DFT results

## gaseous ZrI⁻, triplet, anion of: zirconium monoiodide
ωB97X-D3(BJ) results
Zr-I distance: 2.793 Å